compound & system & functional & remark & monolayer (1L) 2D stiffness C11 [N/m] & monolayer (1L) 2D stiffness C12 [N/m] \\
\hline
parallel bilayer MoSe2 on the sliding pathway with initial state AbA BcB and final state AbA CaC & biaxially strained by +4%, stacking written from the bottom layer up, anion sites capitalized & DFT (LDA) & not checked against measurements & 92.1 & 21.0 \\